Within DFT-PBEsol, SrMg2Cu2 (I4/mmm) is found to have an enthalpy of formation of -0.04 eV atom⁻¹.